- CO adlayer on Al-terminated NiAl(100), lateral cell area: 1.0 nm²: r2SCAN+rVV10//rev-vdW-DF2 (remark: not checked against measurements; lies above a mixture of thinner and denser layers in rev-vdW-DF2) mean adsorption energy per adsorbate (negative if bound) (6.0 per nm²) -1.50 eV, mean adsorption energy per adsorbate (negative if bound) (8.0 per nm²) -1.27 eV
- (11-20)-oriented AlN surface, otherwise free of adsorbates, reaction H2(g) + Cl* → H* + HCl(g) (exchange with a surface group; the molecule's H atom bonds to the surface group's Cl atom, and the rest of the molecule stays on the surface) at a surface Al atom, H on an adjacent N atom, 1.07 nm² surface cell: r2SCAN+rVV10 (remark: its k-points omit Γ, so the gap may be too wide) highest occupied level of the slab (before the step, relative to vacuum) -6.22 eV, lowest unoccupied level of the slab (before the step, relative to vacuum) -2.64 eV, highest occupied level of the slab (after the step, with any gaseous product gone, relative to vacuum) -5.78 eV, lowest unoccupied level of the slab (after the step, with any gaseous product gone, relative to vacuum) -2.36 eV